First-principles data

Compound & Symmetry & System & Functional & Substitution energy [eV] \\
\hline
LaCoNi & P-6m2 & Au substituting for Co, 1 in 8 & r2SCAN & -1.56 \\